First-principles data

compound; space group; theory; result
RuNi2ScC; #123; r²SCAN; "mean Bader basin volume (Sc) 9.9 Å³; mean Bader basin volume (Ni) 12.5 Å³; mean Bader basin volume (Ru) 16.9 Å³; mean Bader basin volume (C) 8.2 Å³"
RuMnSi2; #51; r²SCAN; "mean Bader basin volume (Mn) 10.6 Å³; mean Bader basin volume (Ru) 15.2 Å³; mean Bader basin volume (Si) 10.2 Å³"
CuIr3Y2P4; #115; r²SCAN; "mean Bader basin volume (Y) 14.4 Å³; mean Bader basin volume (Ir) 19.5 Å³; mean Bader basin volume (Cu) 12.3 Å³; mean Bader basin volume (P) 15.3 Å³"
PdTiHf4; #123; r²SCAN; "mean Bader basin volume (Hf) 20.0 Å³; mean Bader basin volume (Ti) 17.6 Å³; mean Bader basin volume (Pd) 22.2 Å³"
ScBeKF6; #11; r²SCAN; "mean Bader basin volume (K) 17.6 Å³; mean Bader basin volume (Be) 1.3 Å³; mean Bader basin volume (Sc) 8.0 Å³; mean Bader basin volume (F) 13.2 Å³"
Zr2FeH5; P4/ncc; r²SCAN; "mean Bader basin volume (Zr) 13.5 Å³; mean Bader basin volume (Fe) 13.1 Å³; mean Bader basin volume (H) 5.5 Å³"
Sc4AsS4; #87; r²SCAN; "mean Bader basin volume (Sc) 10.5 Å³; mean Bader basin volume (As) 33.0 Å³; mean Bader basin volume (S) 26.7 Å³"
Ca2BaF; #227; r2SCAN+rVV10; "mean Bader basin volume (Ba) 43.8 Å³; mean Bader basin volume (Ca) 46.2 Å³; mean Bader basin volume (F) 16.5 Å³"
Ag4ZrSc; #123; r²SCAN; "mean Bader basin volume (Sc) 11.4 Å³; mean Bader basin volume (Zr) 15.4 Å³; mean Bader basin volume (Ag) 21.4 Å³"
Ca3MgO4; Cmmm; r²SCAN; "mean Bader basin volume (Ca) 11.2 Å³; mean Bader basin volume (Mg) 5.3 Å³; mean Bader basin volume (O) 15.7 Å³"
Co2Fe3TiP6O24; #146; r2SCAN+U; "mean Bader basin volume (Co) 9.8 Å³; mean Bader basin volume (Fe) 7.5 Å³; mean Bader basin volume (Ti) 6.7 Å³; mean Bader basin volume (P) 2.8 Å³; mean Bader basin volume (O) 15.0 Å³"
C40H24CuN6O6; #2; r2SCAN+rVV10; "mean Bader basin volume (N) 10.6 Å³; mean Bader basin volume (H) 6.0 Å³; mean Bader basin volume (Cu) 10.0 Å³; mean Bader basin volume (C) 11.4 Å³; mean Bader basin volume (O) 15.6 Å³"